Computed values

gas-phase reaction AuMe3(PMe3) + H2O → AuMe2(OH)(PMe3) + CH4; PBE0-D3(BJ); absolute value of the TS imaginary frequency: 672 cm⁻¹; internuclear distance of the partially broken O-H bond in the activated complex: 1.485 Å; internuclear distance of the partially broken Au-C bond in the activated complex: 2.456 Å; C···H separation in the TS structure for the nascent bond: 1.240 Å; Au···O separation in the TS structure for the nascent bond: 2.610 Å
gas-phase reaction SnH3(NEt2) → SnH2 + HNEt2; PBE0-D3(BJ); absolute value of the TS imaginary frequency: 1330 cm⁻¹; internuclear distance of the partially broken Sn-H bond in the activated complex: 1.773 Å; internuclear distance of the partially broken Sn-N bond in the activated complex: 2.178 Å; N···H separation in the TS structure for the nascent bond: 1.636 Å